First-principles data

formula & space group & system & method & bulk elastic modulus [GPa] \\
\hline
orthorhombic Si$_{3}$CON$_{2}$ & Pmc2$_{1}$ & - & DFT (r2SCAN) & 152 \\
LiInO2 & I41/amd & - & DFT (PBE) & 91 \\
cubic FeScF$_{6}$ & Fm$\bar{3}$m & - & DFT (r2SCAN) & 106 \\
Eu1 Hf3 La1 N5 & No. 160 & - & DFT (r2SCAN) & 197 \\
rhombohedral NbVC$_{2}$ & R$\bar{3}$m & no spin & DFT (r2SCAN) & 310 \\
hexagonal ScAlCO & P6$_{3}$mc & - & DFT (r2SCAN) & 185 \\
hexagonal NaAu$_{2}$ & P6$_{3}$/mmc & - & DFT (r2SCAN) & 80 \\
trigonal La$_{2}$EuMg$_{3}$ & P$\bar{3}$m1 & - & DFT (r2SCAN) & 30 \\
trigonal NiGa$_{3}$ & P$\bar{3}$m1 & - & DFT (r2SCAN) & 93 \\
hexagonal Ir$_{2}$InBi$_{2}$ & P6$_{3}$/mmc & - & DFT (r2SCAN) & 114 \\
orthorhombic thorium digermanide & Cmmm & - & DFT (r2SCAN) & 95 \\
tetragonal CrRu$_{2}$O$_{6}$ & P4$_{2}$/mnm & - & r2SCAN+U & 243 \\
La3Tb2Mg3 & Pn-3m & - & DFT (PBE) & 35 \\
Rh2VSb & I4/mmm & - & DFT (r2SCAN) & 200 \\
Ir3Se8 & R-3 & - & DFT (r2SCAN) & 96 \\
CdP2 & Pna21 & - & DFT (r2SCAN) & 62 \\
B2 GdAu & - & - & DFT (r2SCAN) & 90 \\
hexagonal RuBe & P6$_{3}$/mmc & - & DFT (r2SCAN) & 239 \\
rhombohedral Zr$_{2}$PTe$_{2}$ & R$\bar{3}$m & - & DFT (r2SCAN) & 33 \\
tetragonal SrRu$_{2}$Ge$_{2}$ & I4/mmm & - & DFT (r2SCAN) & 83 \\
B4 Ce1 Co4 & No. 137 & - & DFT (r2SCAN) & 232 \\
Ra3BaSi2O4 & P21/m & - & DFT (r2SCAN) & 42 \\
cubic TiRh$_{3}$H & Pm$\bar{3}$m & - & DFT (r2SCAN) & 251 \\
monoclinic Tl$_{3}$GaF$_{6}$ & C2/m & - & r2SCAN+rVV10 & 39 \\
C14 W$_{2}$Co$_{3}$Si & - & - & DFT (r2SCAN) & 316 \\
orthorhombic Mg$_{2}$MnN$_{3}$ & Cmc2$_{1}$ & - & DFT (r2SCAN) & 114 \\
cryolite-type Na$_{3}$ScCl$_{6}$ & - & - & DFT (PBE) & 21 \\
orthorhombic Hg$_{3}$IBr$_{5}$ & Cmc2$_{1}$ & - & r2SCAN+rVV10 & 12 \\
tetragonal Pb$_{2}$OF$_{2}$ & P4$_{2}$/nmc & - & r2SCAN+rVV10 & 39 \\
tetragonal IrTlGe$_{4}$ & I4/mcm & - & DFT (r2SCAN) & 46 \\
cubic MgWOs$_{2}$ & Fm$\bar{3}$m & - & DFT (r2SCAN) & 281 \\
orthorhombic SmMnCoSiC & Cmc2$_{1}$ & - & DFT (r2SCAN) & 128 \\